DFT results

Calculations on a C atom (in C8H21HfN2O2; bonded to 3 H and N; one of 2 alike) of the adsorbed product of the step O-Hf(NEtMe)3* + glycol → O-Hf(NEtMe)2(OCH2CH2OH)* + HNEtMe (earlier: Hf(NEtMe)4 binds at O-H and loses NEtMe as HNEtMe) on α-cristobalite SiO2 (101) with silanol number αOH = 4.9 nm⁻² (single silanols) (surface coverage 0.61 nm⁻²) with r2SCAN+rVV10 (remark: the product may have lower forms) yield a minimum bond distance r_min(C–H) of 1.09 Å, a d_max(C–H) of 1.10 Å, a length of the C–N bond of 1.45 Å and a z coordinate relative to the highest non-hydrogen atom of the slab without adsorbate of 3.9 Å.